Computed values

Ra2Pu2O7 (radium plutonium oxide) in Imma
functional: r2SCAN+U
net magnetic moment: 0.55 μB/atom

Na2OsF6 (sodium osmium fluoride) in P-31m
functional: r2SCAN
field gradient Vzz (Na): 0.065 ×10²¹ V/m²
field gradient's asymmetry (Na): 0.00
quadrupole coupling size (Na): 0.162 MHz
highest NQR line (Na): 0.081 MHz
field gradient Vzz (F): 14.2 ×10²¹ V/m²
field gradient's asymmetry (F): 0.36

ordered Ba0.25Sr0.75Au in Im-3m
functional: r2SCAN
volume: 28.6 Å³/atom

Th2CoNiSi4 in Amm2
functional: r2SCAN
absorption of a small sphere in water (400 to 700 nm): 15 μm²/μm³
absorption of a small sphere in water (700 to 1350 nm): 5.1 μm²/μm³

RbBiNb2O7 (rubidium bismuth niobium oxide) in Pmc21
functional: r2SCAN
energy above hull: 0.0 meV/atom
cohesive energy: 5.75 eV/atom
density: 5.91 g/cm³
formation energy with spin-orbit coupling: -2.453 eV/atom

Sc2MgPd intermetallic in P4/mmm
functional: r2SCAN
quadrupole coupling size (Mg): 4.48 MHz
highest NQR line (Mg): 1.34 MHz
field gradient Vzz (Pd): 6.12 ×10²¹ V/m²
field gradient's asymmetry (Pd): 0.00
quadrupole coupling size (Pd): 97.6 MHz
highest NQR line (Pd): 29.3 MHz

Li2GaMoF8 (lithium gallium molybdenum fluoride) in Cmmm
functional: r2SCAN+U
hole mass (along a): 2.7 m_e
hole mass (along b): 5.9 m_e

Ba2Ag3Sb5 (barium silver antimonide) in C2/c, antimony-121 Mössbauer spectra
functional: r2SCAN+rVV10
mean isomer shift against InSb: -1.05 mm/s

CdSn3I6Br2 in C2/m
functional: r2SCAN+rVV10
formation energy: -0.60 eV/atom

SbSe2 in C2/m
functional: r2SCAN+rVV10
hole density of states mass: 2.4 m_e
effective density of valence states at 300 K: 9.5e+19 per cm³
distance to the next valence band: 0.18 eV

LiTl2Rh3F12 (lithium thallium rhodium fluoride) in R-3m
functional: r2SCAN
electron density of states mass: 18 m_e
effective density of conduction states at 300 K: 2e+21 per cm³
distance to the next conduction band: 0.00 eV
hole mass: 6.3 m_e
hole density of states mass: 5.9 m_e
effective density of valence states at 300 K: 3.6e+20 per cm³

NiPdAlF6 (nickel palladium aluminum fluoride) in C2/c
functional: r2SCAN+U
energy above hull: 158 meV/atom
density: 4.39 g/cm³